Simulation summary

compound	space group	case	theory	remark	result
Sc$_4$ZrCu	P4/mmm, No. 123	neutral interstitial nitrogen (N$_{i}$), 24-site supercell	DFT-PBEsol	-	density of states within about 0.4 eV of the Fermi level 1.227 states/eV per atom
BaYB12	Fm-3m	neutral B vacancy, 56-atom cell	MS0	-	density of states within about 0.4 eV of the Fermi level 0.092 states/eV per atom
Zr$_5$Cu$_2$Al	C2/m, No. 12	aluminum-site gallium (GaAl), sublattice concentration 1/4	DFT-r2SCAN	-	density of states within about 0.4 eV of the Fermi level 0.815 states/eV per atom
La$_6$IrTe$_2$	P31m, No. 157	tellurium-site chlorine (ClTe), sublattice concentration 1/6	rev-vdW-DF2	-	density of states within about 0.4 eV of the Fermi level 0.953 states/eV per atom
Hf4Ta2NbC7	C2/m	-	SCAN	-	density of states within about 0.4 eV of the Fermi level 0.243 states/eV per atom
eta-carbide-type Ti$_4$Cu$_2$O	-	-	HSE03	-	density of states within about 0.4 eV of the Fermi level 0.406 states/eV per atom; spin polarisation near the Fermi level -17.11 %; largest spin moment on one atom 0.482 μB
Ca$_3$Ru$_4$Ga$_4$	I$\bar{4}$3m, No. 217	neutral calcium-site vacancy (VCa), 33-site supercell	DFT-PBEsol	-	density of states within about 0.4 eV of the Fermi level 0.727 states/eV per atom
Y$_2$Au$_2$Sn	P4$_2$/mnm, No. 136	neutral native gold interstitial (Au$_{i}$), 40-site supercell	v2-sregTM	-	density of states within about 0.4 eV of the Fermi level 0.462 states/eV per atom
Ta$_3$WS$_7$Se	Cm, No. 8	-	DFT-r2SCAN	-	density of states within about 0.4 eV of the Fermi level 0.485 states/eV per atom
D03 Cu$_3$Al	-	aluminum-site molybdenum (MoAl), sublattice concentration 1/8	DFT-PBEsol	-	density of states within about 0.4 eV of the Fermi level 0.410 states/eV per atom; spin polarisation near the Fermi level -2.59 %; net spin moment of the cell 1.647 μB; largest spin moment on one atom 0.798 μB
Ru5Ir2Ni3	P3m1	-	DFT (LDA)	-	density of states within about 0.4 eV of the Fermi level 1.197 states/eV per atom; spin polarisation near the Fermi level -12.90 %; largest spin moment on one atom 0.464 μB
TiTa$_2$NbCo$_8$	Pmm2, No. 25	neutral cobalt-on-tantalum antisite (CoTa) (next to 12 Co, 2 Nb and 2 Ta), 24-site supercell	DFT-r2SCAN	-	density of states within about 0.4 eV of the Fermi level 1.143 states/eV per atom; spin polarisation near the Fermi level -15.83 %; net spin moment of the cell 24.13 μB; largest spin moment on one atom 1.783 μB
Sc2CoAl3	P63/mmc	neutral Al-on-Co antisite, 36-atom cell	DFT-HSE06	-	density of states within about 0.4 eV of the Fermi level 0.426 states/eV per atom
Ir$_4$Cu	I4/m, No. 87	iridium-site silver (AgIr), dopant: Ag, 3.12%	HSEsol	doubtful: the k-mesh, or the interpolation on it, may be too coarse	density of states within about 0.4 eV of the Fermi level 0.594 states/eV per atom
Nb2Pt9Au	P4/mmm	neutral Pt vacancy (site 1 of 4), 24-atom cell	r2SCAN+SOC	-	density of states within about 0.4 eV of the Fermi level 0.500 states/eV per atom
Ta2W3S10	P1	Se substituting for S (site 10 of 10), 1 in 20	HISS	-	density of states within about 0.4 eV of the Fermi level 0.205 states/eV per atom
Ru$_2$RhCo$_5$	P3m1, No. 156	-	DFT-PBEsol	doubtful	density of states within about 0.4 eV of the Fermi level 1.129 states/eV per atom; spin polarisation near the Fermi level -11.02 %; largest spin moment on one atom 1.774 μB
Mn$_4$Pt$_2$CuAg	C222, No. 21	-	vdW-DF	not the ground state	density of states within about 0.4 eV of the Fermi level 0.648 states/eV per atom; spin polarisation near the Fermi level -39.59 %; largest spin moment on one atom 3.790 μB
HfTi$_5$V$_2$N$_4$	Pm, No. 6	neutral titanium-site vacancy (v$_{Ti}$) (site 3 of 5), 36-site supercell	DFT-HSE06	-	density of states within about 0.4 eV of the Fermi level 0.392 states/eV per atom
Cd$_4$FeOSe$_4$	I$\bar{4}$, No. 82	-	r2SCAN+rVV10	-	density of states within about 0.4 eV of the Fermi level 0.133 states/eV per atom; spin polarisation near the Fermi level -94.88 %; largest spin moment on one atom 3.439 μB
Sr$_2$HfAlO$_6$	Fm$\bar{3}$m, No. 225	neutral hafnium-site vacancy (VHf), 40-site supercell	r2SCAN-L	-	density of states within about 0.4 eV of the Fermi level 0.827 states/eV per atom
Sc$_4$AsS$_2$	P2$_1$/m, No. 11	arsenic-site germanium (GeAs), sublattice concentration 1/4	HSE12	-	density of states within about 0.4 eV of the Fermi level 0.380 states/eV per atom
SrPtAl$_2$Si	I4mm, No. 107	neutral platinum-on-aluminum antisite (PtAl), 25-site supercell	DFT-HSE06	-	density of states within about 0.4 eV of the Fermi level 0.285 states/eV per atom
BaGa$_4$Al$_3$	P4/mmm, No. 123	aluminum-site zinc (ZnAl) (8-fold site), dopant: Zn, 8.33%	r2SCAN+SOC	-	density of states within about 0.4 eV of the Fermi level 0.263 states/eV per atom